Computed values

cubic SrMg(110) contact to tetragonal PbTiO3(100) by r2SCAN+rVV10 with HSE06 band edges (remark: this method failed a lab check: a barrier's change between two metals on one substrate) → electron barrier 0.201 eV, hole barrier 2.66 eV
ZnIn2GeN4 (space group I-42m, No. 121) by HSE06 with spin-orbit coupling where it matters, over all directions → electron effective mass 0.14 electron masses
Fm-3m CaSe(100) on P-3m1 CaMg2As2(10-11) by r2SCAN+rVV10 → work of separation 0.719 J/m², shortest distance across 2.58 Å, interface dipole -0.191 eV
In0.25Al0.625Ga0.125As0.125P0.875/In0.0625Al0.375Ga0.5625As on GaAs(110) by HSE06+SOC → electron barrier from the first layer into the second 0.202 eV, hole barrier from the first layer into the second -0.554 eV, calculated first layer's gap 2.10 eV, calculated second layer's gap 1.75 eV
Pm-3m ScPd3(111) on Fm-3m Pt(111) by r2SCAN+rVV10 → work of separation 4.31 J/m², shortest distance across 2.78 Å, contact potential -1.33 eV
body-centered cubic Ta(110) on orthorhombic AlInN2(100) [wurtzite (11-20)], fit 2 by r2SCAN+rVV10 → shortest distance across 1.96 Å, interface dipole 1.51 eV
hexagonal GaN(0001)A on trigonal SnS2(0001) by r2SCAN+rVV10 → work of separation 1.22 J/m², shortest distance across 1.66 Å, interface dipole -0.439 eV
V3Si on Cd2SeTe(001) by r²SCAN → interface energy 0.982 J/m²
cubic Cu3NbSe4(100)/kesterite-type Cu2ZnSnS4(001) by r2SCAN+rVV10 with HSE06 band edges → valence offset (film less substrate) -0.928 eV, conduction offset (film less substrate) -0.109 eV
PdSe2 on WSe2 by r2SCAN+rVV10 → binding energy 16.0 meV/Å², spacing 3.37 Å, interface dipole 0.0670 eV
cubic ScPt(110) contact to cubic SrS(100) by r2SCAN+rVV10 with HSE06 band edges (remark: this method failed a lab check: a barrier's change between two metals on one substrate) → electron barrier 0.533 eV, hole barrier 2.88 eV
lanthanum disilicide (space group P6/mmm, No. 191) by r²SCAN → work of adhesion to Al(111) by r2SCAN 1.01 J/m², energy of the interface with Al(111) by r2SCAN 0.65 J/m², wetting ratio with Al(111) by r2SCAN 0.53
orthorhombic Nb5B6(010) on trigonal Ta2C(10-10) by r2SCAN+rVV10 → work of separation 5.22 J/m², shortest distance across 2.42 Å, contact potential 0.371 eV
Ga4SiO8 (space group C2/m, No. 12) by HSE → calculated band gap 4.6 eV
rhombohedral Y2C(0001) on Mn5Si3-type Ti5Si3(0001) by r2SCAN+rVV10 → work of separation 2.54 J/m², shortest distance across 2.91 Å, contact potential -0.543 eV
tetragonal BaTiO3(110) on cubic SrTiO3(110), fit 2 by r2SCAN+rVV10 → work of separation 3.07 J/m², shortest distance across 1.91 Å